DFT results

When Mo$_2$WO$_9$ (Cmmm) is calculated with PET-MAD-S 1.6 (machine-learned potential), the elastic Debye temperature is 635.7 K.
We ran SevenNet-l3i5 (machine-learned potential) on MgCd2Hg3O6 (Cm) and found that its elastic Debye temperature is 179.1 K.
When Na$_2$HF (P4/mmm) is calculated with PW91, the elastic Debye temperature is 478.4 K.
We ran rev-vdW-DF2 on CsSrBrCl$_2$ (P4mm) and found that its elastic Debye temperature is 167.6 K.
We ran PET-OMat-S (machine-learned potential) on ordered Sn$_{0.25}$Si$_{0.25}$Ge$_{0.5}$ (P$\bar{4}$m2) and found that its elastic Debye temperature is 304.6 K.
When MgHfTiO$_5$ (Amm2) is calculated with MACE-MPA-0+D3(BJ) (machine-learned potential), the elastic Debye temperature is 498.7 K.
We ran DFT-PBE on Li2Na5AgO4 (C2/m) and found that its elastic Debye temperature is 303.9 K.
We ran PET-OMAD-S (machine-learned potential) on ordered CaInSb$_{0.25}$As$_{0.75}$ (R3m) and found that its elastic Debye temperature is 271.7 K.
When ordered Ca$_2$TiSi$_{0.5}$Ge$_{0.5}$O$_6$ (I4/mmm) is calculated with rigid-ion Morse (force field), the elastic Debye temperature is 767.9 K.
When K$_2$AuAs (Cmcm) is calculated with DFT-PBEsol, the elastic Debye temperature is 160.2 K.
We ran DFT-PBE on ordered TaAs$_{0.5}$P$_{0.5}$ (Pc) and found that its elastic Debye temperature is 399.9 K.
We ran PET-OMAD-S (machine-learned potential) on ordered AgAl$_{0.25}$In$_{0.75}$ (P$\bar{6}$m2) and found that its elastic Debye temperature is 188.3 K.
We ran DFT (LDA) on SnPbS$_2$ (P4/mmm) and found that its elastic Debye temperature is 258.2 K.
We ran MACE-MPA-0 (machine-learned potential) on ordered Hf$_{0.5}$Zr$_{0.5}$Si$_{0.5}$Ge$_{0.5}$O$_4$ (I$\bar{4}$) and found that its elastic Debye temperature is 564.8 K.
We ran MACE-MPA-0 (machine-learned potential) on Bi$_2$GaSbTe$_6$ (Cm) and found that its elastic Debye temperature is 108.2 K.
We ran DFT-PBE on Sn$_5$SiGe$_6$ (P31m) (remark: doubtful) and found that its elastic Debye temperature is 265.1 K.
When ordered TiSn$_{0.5}$Ge$_{0.5}$O$_4$ (Immm) is calculated with MACE-MPA-0 (machine-learned potential), the elastic Debye temperature is 648.4 K.
When InGaN2 (P-4m2) is calculated with DFT-PBE, the elastic Debye temperature is 463.1 K.
When Al$_3$Ni (Pm$\bar{3}$m) is calculated with EAM (force field), the elastic Debye temperature is 555.2 K.
When Al$_3$As$_2$Sb (Imm2) is calculated with MACE-MPA-0 (machine-learned potential), the elastic Debye temperature is 318.2 K.
When zinc-blende Si$_{0.5}$Ge$_{0.5}$ (F$\bar{4}$3m) is calculated with GFN1-xTB (tight binding), the elastic Debye temperature is 382.9 K.
We ran DFT-PBE on Ag$_3$Cl$_2$F (I4/mmm) and found that its elastic Debye temperature is 136.0 K.
We ran PET-MAD-S 1.6+D3(BJ) (machine-learned potential) on Cs$_4$RbCa$_2$As$_3$ (I4/mmm) and found that its elastic Debye temperature is 176.5 K.
When SnSi (F-43m) is calculated with DFT-PBEsol, the elastic Debye temperature is 320.3 K.